Calculated properties

compound & symmetry & system & functional & remark & result \\
\hline
La2Ni2In & Pbam, #55 & r2SCAN-relaxed structure, c < a < b & HSE06 + Boltzmann transport with a constant relaxation time & the same calculation in r2SCAN missed its lab check on Hall coefficients for a constant mean free path; so anisotropic that a polycrystal's value can lie far from the mean & ordinary Hall coefficient for B ∥ a and ω_cτ ≪ 1 at 295 K (R_H < 0 for electrons) 0.853 ×10⁻¹⁰ m³/C; ordinary R_H at 295 K (H ∥ b, low-field limit, negative if electron-like) -1.89 ×10⁻¹⁰ m³/C; initial slope dρ_H/dB of the ordinary Hall resistivity at 295 K for B ∥ c (negative if electron-like) -7.29 ×10⁻¹⁰ m³/C; ordinary R_H at 295 K (low-field limit, directional average, negative if electron-like) -2.78 ×10⁻¹⁰ m³/C \\
hydrogenated amorphous silicon carbonitride (SiCN:H) with 39% H (modelled as Si36N22C28H54) & - & one H2 molecule, at one cell's lowest site, centred 2.61 Å from the nearest atom of the undisturbed glass, closest contact H to H 2.62 Å & r2SCAN on r2SCAN+rVV10 geometries & not checked against measurements; the glass is a bond-switching model & insertion energy (from the gas phase, negative when bound) -0.03 eV \\